When Ta2NbTiSi8 (C222) (-3.6% biaxial strain in the (010) plane) is calculated with GGA-PBE, the longest Ti–neighbour distance in the first coordination sphere is 3.216 angstrom and the lattice strain Δd/d0 of the (010) planes is 2.418 %. When VTiNb2S8 (Cm) (+3% biaxial strain in the (001) plane) is calculated with GGA-PBEsol, the longest Ti–neighbour distance in the first coordination sphere is 2.498 angstrom and the lattice strain Δd/d0 of the (001) planes is -1.424 %. We ran GGA-PBEsol on NbTiSi4 (F222) (-2.25% biaxial strain in the (001) plane) and found that its longest Ti–neighbour distance in the first coordination sphere is 3.179 angstrom and its lattice strain Δd/d0 of the (001) planes is 0.845 %. We ran GGA-PBEsol on Ti2HfSi3 (Cmmm) (at 8 GPa) and found that its longest Ti–neighbour distance in the first coordination sphere is 2.775 angstrom and its relative volume variation is -5.221 %. When TaTi3Si4 (Pmmm) (-0.8% uniaxial strain along [100]) is calculated with GGA-PBEsol, the longest Ti–neighbour distance in the first coordination sphere is 2.899 angstrom and the strain averaged over the two transverse directions is 0.266 %. When Pb3ZrTi2O9 (Pmm2) (-1.5% biaxial strain in the (100) plane) is calculated with LDA, the longest Ti–neighbour distance in the first coordination sphere is 2.014 angstrom and the lattice strain Δd/d0 of the (100) planes is 1.170 %. When ZrTi4N5 (C2/m) (-1% uniaxial strain along [010]) is calculated with GGA-PBEsol, the longest Ti–neighbour distance in the first coordination sphere is 2.208 angstrom and the strain averaged over the two transverse directions is 0.250 %. We ran PBE+D3(BJ) on Sn2TiZrTe8 (P2/m) (+1.6% biaxial strain in the (100) plane) and found that its longest Ti–neighbour distance in the first coordination sphere is 2.792 angstrom and its lattice strain Δd/d0 of the (100) planes is -1.108 %. When zirconium titanate (Cmmm) (+0.8% biaxial strain in the (100) plane) is calculated with GGA-PBEsol, the longest Ti–neighbour distance in the first coordination sphere is 2.008 angstrom and the lattice strain Δd/d0 of the (100) planes is -0.383 %. When NbTiN2 (C2/m) (+0.8% uniaxial strain along [100]) is calculated with LDA, the longest Ti–neighbour distance in the first coordination sphere is 2.142 angstrom and the strain averaged over the two transverse directions is -0.231 %. When Ti2HfN3 (Immm) (-2.4% uniaxial strain along [100]) is calculated with GGA-PBE, the longest Ti–neighbour distance in the first coordination sphere is 2.195 angstrom and the strain averaged over the two transverse directions is 0.587 %. When PtTiSi (Pnma) is calculated with GGA-PBE, the longest Ti–neighbour distance in the first coordination sphere is 3.377 angstrom. We ran r²SCAN on HfTi3N2 (Pmn21) (-1.2% biaxial strain in the (001) plane) and found that its longest Ti–neighbour distance in the first coordination sphere is 2.108 angstrom and its lattice strain Δd/d0 of the (001) planes is 1.214 %. When Ti2GeSi3 (P2/c) (-1% biaxial strain in the (001) plane) is calculated with GGA-PBEsol, the longest Ti–neighbour distance in the first coordination sphere is 3.226 angstrom and the lattice strain Δd/d0 of the (001) planes is 0.242 %. When NiCo2Ti3Si3 (Amm2) (+2.25% biaxial strain in the (001) plane) is calculated with GGA-PBE, the longest Ti–neighbour distance in the first coordination sphere is 3.152 angstrom and the lattice strain Δd/d0 of the (001) planes is -1.642 %. When MoWTi2C4 (C2/m) (+2% biaxial strain in the (001) plane) is calculated with r²SCAN, the longest Ti–neighbour distance in the first coordination sphere is 2.204 angstrom and the lattice strain Δd/d0 of the (001) planes is -0.977 %. We ran r²SCAN on PtIr2TiSi4 (Pm) (-2% uniaxial strain along [010]) and found that its longest Ti–neighbour distance in the first coordination sphere is 2.647 angstrom and its strain averaged over the two transverse directions is 1.088 %. When HfTiN (Cmmm) (+1.2% uniaxial strain along [001]) is calculated with GGA-PBEsol, the longest Ti–neighbour distance in the first coordination sphere is 2.097 angstrom and the strain averaged over the two transverse directions is -0.255 %. When TiHfSr2O6 (Pmm2) (-2.4% biaxial strain in the (001) plane) is calculated with GGA-PBEsol, the longest Ti–neighbour distance in the first coordination sphere is 2.353 angstrom and the lattice strain Δd/d0 of the (001) planes is 2.820 %. When SrTiO3 (Imma) (-0.8% biaxial strain in the (001) plane) is calculated with GGA-PBE, the longest Ti–neighbour distance in the first coordination sphere is 1.972 angstrom and the lattice strain Δd/d0 of the (001) planes is 0.506 %. When Ti8Si5Ge3 (P2/m) (+3% biaxial strain in the (001) plane) is calculated with GGA-PBEsol, the longest Ti–neighbour distance in the first coordination sphere is 3.083 angstrom and the lattice strain Δd/d0 of the (001) planes is -3.111 %. When TiNb2TaC4 (P2/m) (+1.2% biaxial strain in the (100) plane) is calculated with GGA-PBE, the longest Ti–neighbour distance in the first coordination sphere is 2.219 angstrom and the lattice strain Δd/d0 of the (100) planes is -0.800 %. When titanium monosilicide (Cmmm) (+0.75% biaxial strain in the (001) plane) is calculated with GGA-PBEsol, the longest Ti–neighbour distance in the first coordination sphere is 2.796 angstrom and the lattice strain Δd/d0 of the (001) planes is -0.596 %. When Ti3Zr2N5 (C2/m) (+1% uniaxial strain along [001]) is calculated with r²SCAN, the longest Ti–neighbour distance in the first coordination sphere is 2.235 angstrom and the strain averaged over the two transverse directions is -0.261 %. When Al9Nb2TaTi4 (Pmmm) (+2% biaxial strain in the (010) plane) is calculated with LDA, the longest Ti–neighbour distance in the first coordination sphere is 2.858 angstrom and the lattice strain Δd/d0 of the (010) planes is -1.066 %. When PdPtTi2Si2 (Pmn21) (+1.2% uniaxial strain along [001]) is calculated with r²SCAN, the longest Ti–neighbour distance in the first coordination sphere is 3.369 angstrom and the strain averaged over the two transverse directions is -0.356 %. When PdTiSi2 (Pmc21) is calculated with GGA-PBEsol, the longest Ti–neighbour distance in the first coordination sphere is 2.835 angstrom. We ran GGA-PBE on MoTi (Cmmm) (+0.5% biaxial strain in the (001) plane) and found that its longest Ti–neighbour distance in the first coordination sphere is 3.194 angstrom and its lattice strain Δd/d0 of the (001) planes is -0.512 %. When GaTiSb (Fdd2) (+2.4% biaxial strain in the (010) plane) is calculated with GGA-PBEsol, the longest Ti–neighbour distance in the first coordination sphere is 3.491 angstrom and the lattice strain Δd/d0 of the (010) planes is -1.018 %. When HfTiSi2 (Pmc21) is calculated with GGA-PBE, the longest Ti–neighbour distance in the first coordination sphere is 2.816 angstrom. We ran GGA-PBEsol on Ba2TiPbO6 (Amm2) (+1.2% biaxial strain in the (100) plane) and found that its longest Ti–neighbour distance in the first coordination sphere is 1.912 angstrom and its lattice strain Δd/d0 of the (100) planes is -0.826 %. We ran GGA-PBEsol on Ti2VMn2Zn3 (Amm2) (remark: doubtful) and found that its longest Ti–neighbour distance in the first coordination sphere is 3.247 angstrom.